First-principles data

When an O atom (bonded to 2 In and 1 Zn at 1.95 to 2.18 Å) in amorphous oxide with a metal composition of In:Ga:Zn = 5:1:6 (defect-free, quenched sample 1) is calculated with r2SCAN (remark: such values missed their lab check; a learned potential made the glass), the C_Q (e²qQ/h) of ¹⁷O is 5.33 MHz and the quadrupole asymmetry parameter η is 0.78.